{"formula": "Ag₂Cr₃TaS₈", "sg": "Pmna", "xc": "r²SCAN shifted to the HSE06 gap", "computed onset above band gap [eV]": 0.14, "onset of direct absorption at 10 per μm [eV]": 1.69, "direct absorption at 589 nm [per μm]": 22, "efficiency of an ideal solar cell 0.5 μm thick by direct absorption [%]": 27.5}
{"formula": "Gd2Mo4O15", "sg": "P-1", "xc": "r²SCAN", "electrons per atom (filled shells, O 2p)": 4.7, "band centre from the valence band top (filled shells, O 2p) [eV]": -2.10}
{"formula": "La₆P₅F", "sg": "C2/m", "xc": "r²SCAN+rVV10", "reflectance (450 nm) [%]": 28, "reflectance (550 nm) [%]": 29, "reflectance (633 nm) [%]": 28, "reflectance (650 nm) [%]": 27}
{"formula": "Ti₄Ni₃Rh", "sg": "R3̄m", "xc": "r²SCAN", "permittivity at 633 nm (ε1)": 3.6, "permittivity at 633 nm (ε2)": 9.8}
{"formula": "RbBiGeS₄", "sg": "P2₁/c", "xc": "r²SCAN+rVV10", "nearest neighbours (Ge–S) [Å]": 2.20, "nearest neighbours (Bi–S) [Å]": 2.74, "nearest neighbours (Rb–S) [Å]": 3.30}
{"formula": "CsLuCr₂O₈", "sg": "P3̄m1", "xc": "r²SCAN", "electron effective mass [electron masses]": 2.00}
{"formula": "TaRhGa", "sg": "P6̄2m", "xc": "r²SCAN", "permittivity at 633 nm (ε1)": 14, "permittivity at 633 nm (ε2)": 30}
{"formula": "BaMg₂Zn₉", "sg": "R3̄m", "xc": "r²SCAN", "states at the Fermi level per eV per atom of its element (Ba 5d)": 0.56, "states at the Fermi level per eV per atom of its element (Zn 3d)": 0.006}